Calculated properties

r²SCAN predicts that Ba₂WMoO₈ in I-4, tetragonal has an energy above hull of 0.0 meV/atom, a cohesive energy of 6.18 eV/atom, a density of 5.62 g/cm³ and a formation energy with spin-orbit coupling of -2.814 eV/atom.